Computed values

We ran r2SCAN+U on ScNi2ErO5 (space group P-1) and found that its energy of formation is -2.74 eV per atom. When Bi2PbAg2Ba2Te4 (space group P-3m1) is calculated with r2SCANh, the energy of formation is -0.88 eV per atom. We ran r2SCAN+rVV10 on Y3AlSb4 (space group Cmmm) and found that its energy of formation is -0.92 eV per atom. When Ga3Al2N5 (space group P21) is calculated with r²SCAN, the energy of formation is -1.04 eV per atom. When MnCuN (space group P4/mmm) is calculated with r²SCAN, the energy of formation is -0.25 eV per atom. When InGe2Sb (space group I-42d) is calculated with r2SCAN+rVV10, the energy of formation is 0.08 eV per atom. We ran r²SCAN on Cu3PSe4 (space group Pmn21) and found that its energy of formation is -0.21 eV per atom. When Al3ZnO5 (space group P-1) is calculated with r²SCAN, the energy of formation is -2.88 eV per atom. We ran r²SCAN on Ga3BaSbO5 (space group P1) and found that its energy of formation is -2.02 eV per atom. We ran r²SCAN on Cu3Pd3Ni2 (space group P4mm) and found that its energy of formation is -0.04 eV per atom. When PtTi2O6 (space group Pbcn) is calculated with r²SCAN, the energy of formation is -2.39 eV per atom. When Nb5N2 (space group P-1) is calculated with r²SCAN, the energy of formation is -0.88 eV per atom.